Computed values

molecule of O2 occupying an interstice in an amorphous oxide of In and Zn in the atomic ratio 2:1, net charge 0, triplet molecular O2, not bound to a metal through either O by r²SCAN (remark: a learned potential made the glass) → O-O bond length 1.204 Å, highest harmonic wavenumber of the defect's atoms, with the host held 1560 cm-1, mean Bader charge of that O -0.08 e